DFT results

compound, case, functional, remark, result
reaction TiCpCl3* + H* → TiCl3* + CpH* on Si-terminated C49-TiSi2(021) (axes a < c < b), -, harmonic transition-state theory on RPBE//rev-vdW-DF2, "the surface itself rearranges; only an estimate, as no saddle converged", "log10 of the reverse rate constant in s⁻¹ at 300 °C, per site at unit coverages 3.1"
elementary step CH2N* + * → HCN* + H* on NbSi2(10-12) with Si termination, -, harmonic transition-state theory on RPBE//rev-vdW-DF2, -, "log10 of the reverse rate constant in s⁻¹ at 300 °C, per site at unit coverages 4.0"
W(CH3)2(ads) → W(CH3)(ads) + CH3(ads) on Si-terminated t-WSi2(112), -, harmonic transition-state theory on rev-vdW-DF2, "this method missed its lab check on barriers; no saddle, as the path falls straight to the products", "log10 of the reverse rate constant in s⁻¹ at 300 °C, per site at unit coverages 6.3"
the reaction Al(CH3CH(CH2)CH3)2(EtCp)* → Al(CH3CH(CH2)CH3)(EtCp)* + CH3CH(CH2)CH3* on Al/Ni-terminated NiAl(110), -, harmonic transition-state theory on RPBE//rev-vdW-DF2, -, "log10 of the reverse rate constant in s⁻¹ at 300 °C, per site at unit coverages 6.3; log10 of the reaction probability per incident gas molecule at 300 °C -16.6"
SiI2CH3* decomposition to CH3* and SiI2* over the Si-terminated (210) facet of TiSi (lattice parameters ordered b < c < a), -, harmonic transition-state theory on rev-vdW-DF2, this method missed its lab check on barriers; a bond is so stretched that an adsorbate may be little more than its pieces; further bonds break past the saddle, "log10 of the reverse rate constant in s⁻¹ at 300 °C, per site at unit coverages 2.3"
the reaction Mo(NH3)Cl4* → Mo(NH3)Cl3* + Cl* on Mo/N-terminated β-Mo2N(001), -, harmonic transition-state theory on r2SCAN+rVV10//rev-vdW-DF2, the same calculation in rev-vdW-DF2 missed its lab check on barriers, "log10 of the reverse rate constant in s⁻¹ at 300 °C, per site at unit coverages 7.5"
CH2C(O)CHCC(ads) → CCCHCO(ads) + CH2(ads) on Co(0001), -, harmonic transition-state theory on r2SCAN+rVV10//rev-vdW-DF2, the same calculation in rev-vdW-DF2 missed its lab check on barriers; its magnetic state may differ from rev-vdW-DF2's, "log10 of the reverse rate constant in s⁻¹ at 300 °C, per site at unit coverages 12.1"
step Ta(CH3)3Cl2* + Al* → Ta(CH3)3Cl* + AlCl* on Al3Ta(110) with Al termination, -, harmonic transition-state theory on rev-vdW-DF2, "this method missed its lab check on barriers; the path may rise further; only an estimate, as no saddle converged", "log10 of the reverse rate constant in s⁻¹ at 300 °C, per site at unit coverages -0.8"
Al-to-Rh ligand transfer on Al/Rh-terminated RhAl(110) (Al(CH3CH(CH2)CH3)3Cl* + RhCl2* → Al(CH3CH(CH2)CH3)2Cl* + Rh(CH3CH(CH2)CH3)Cl2*), -, harmonic transition-state theory on optB88-vdW//rev-vdW-DF2, the same calculation in rev-vdW-DF2 missed its lab check on barriers; an adsorbate has partly split; a much lower path may exist; further bonds break past the saddle, "log10 of the reverse rate constant in s⁻¹ at 300 °C, per site at unit coverages -3.5"
acetylacetone dissociation (Hacac* → acac* + H*) on Cu(111), "Hacac: acetylacetone (enol), acac: acetylacetonate", harmonic transition-state theory on RPBE//rev-vdW-DF2, -, "log10 of the reverse rate constant in s⁻¹ at 300 °C, per site at unit coverages 5.2; log10 of the reaction probability per incident gas molecule at 300 °C -18.9"
step in which adsorbed H2O and adsorbed F react to give adsorbed HF and adsorbed OH on W(110), -, harmonic transition-state theory on optB88-vdW//rev-vdW-DF2, the same calculation in rev-vdW-DF2 missed its lab check on barriers, "log10 of the reverse rate constant in s⁻¹ at 300 °C, per site at unit coverages 11.1"
CHCO(a) → CHC(a) + O(a) on the Ru(0001) surface with a preadsorbed oxygen density of 11.8 atoms/nm², slab cell with a surface area of 1.02 nm², harmonic transition-state theory on rev-vdW-DF2, this method missed its lab check on clean surfaces' barriers, "log10 of the reverse rate constant in s⁻¹ at 300 °C, per site at unit coverages -2.2"